* ZrTi3C2S2 (P3m1, trigonal), V_Zr (q = 0), 32-atom supercell, referenced to the pure elements: r²SCAN+SOC E_form 4.42 eV
* CdZn6O7 (C2, monoclinic), H_i (q = 0), 28-atom supercell, referenced to the pure elements: r²SCAN+D4 E_form 0.93 eV
* Ti3Ta2Al2C3 (R3m, rhombohedral), V_C (q = 0) (site 3 of 3), 40-atom supercell, referenced to the pure elements: HSE06 hybrid DFT (remark: doubtful: it includes the strain energy of another functional's geometry) E_form 3.58 eV
* ZnSe (R3m), neutral Se vacancy (site 4 of 4), 32-atom cell, Se-rich: r2SCAN meta-GGA E_form 3.89 eV
* Cs2ScCoBr6 (P-3m1), neutral Cs interstitial, 30-atom cell, from the pure elements: SevenNet-0 (machine-learned potential) E_form 0.01 eV
* Nb2Pd9Bi (P4/mmm, tetragonal), V_Nb (q = 0), 24-atom supercell, referenced to the pure elements: r2SCAN meta-GGA E_form 1.40 eV
* Sc3Pt2Au (P4/mmm, tetragonal), Au_Sc (q = 0) (8-fold site), 24-atom supercell, referenced to the pure elements: DFT (PBEsol) E_form 1.22 eV
* ZrIrAs (P31m, trigonal), V_As (q = 0) (next to 6 Ir and 3 Zr), 27-atom supercell, referenced to the pure elements: r²SCAN+rVV10 (remark: doubtful: it includes the strain energy of another functional's geometry) E_form -0.07 eV